Simulation summary

crystal	space group	case	method	calculated smallest direct gap [eV]
AgLi3Cl4	R3m, rhombohedral	-1% biaxial strain in the (0001) plane	GW (G0W0 from HSE06)	5.541